When a neutral strontium antisite on the calcium site (Sr$_{Ca}$) in SrCaAuSi$_{3}$ [Fmmm] (24-atom supercell) is calculated with r2SCAN+SOC, the density of states within about 0.4 eV of the Fermi level is 0.198 states/eV per atom.

When YMn4Al8 [I4/mmm, No. 139] is calculated with LDA, the density of states within about 0.4 eV of the Fermi level is 0.707 states/eV per atom.

We ran HSE06 on Mg substituting for Ag in AuAg2In [I4/mmm] (1 in 18) and found that its density of states within about 0.4 eV of the Fermi level is 0.251 states/eV per atom.

We ran LDA on a neutral scandium self-interstitial (Sc$_{i}$) in Sc$_{4}$SbTe$_{3}$ [I4/mmm] (32-atom supercell) and found that its density of states within about 0.4 eV of the Fermi level is 0.761 states/eV per atom.

We ran r2SCAN+rVV10 on Sc2ZnAl3 [Pmm2] (remark: doubtful) and found that its density of states within about 0.4 eV of the Fermi level is 0.485 states/eV per atom.

When Hf$_{3}$ZrIn$_{3}$ [P6$_{3}$/m] is calculated with r2SCAN+SOC, the density of states within about 0.4 eV of the Fermi level is 0.647 states/eV per atom.

When Au substituting for Hf (15-fold site) in Hf5Ge3 [P63/mcm] (1 in 20) is calculated with r2SCAN, the density of states within about 0.4 eV of the Fermi level is 0.457 states/eV per atom.

We ran LDA on aluminum-site germanium (Ge$_{Al}$) (site 4 of 5) in TiCuAl$_{5}$ [R3m] (1 of 20 replaced) and found that its density of states within about 0.4 eV of the Fermi level is 0.572 states/eV per atom.

When anti-CdI2-type Ti2O [P-3m1] is calculated with HSE03, the density of states within about 0.4 eV of the Fermi level is 0.282 states/eV per atom.

We ran rev-vdW-DF2 on a hafnium substitutional on zirconium in ZrTi2AgN [P4/mmm, #123] (12.5% Hf doping) and found that its density of states within about 0.4 eV of the Fermi level is 0.816 states/eV per atom.

When TiHf$_{2}$PtSe$_{8}$ [P2/m] is calculated with LDA, the density of states within about 0.4 eV of the Fermi level is 0.270 states/eV per atom.

When Ta3NbZn12 [P-6m2] is calculated with r2SCAN, the density of states within about 0.4 eV of the Fermi level is 0.502 states/eV per atom and the energy of mixing from TaZn3 and NbZn3 in the P-6m2 structure is 1.787 meV/atom.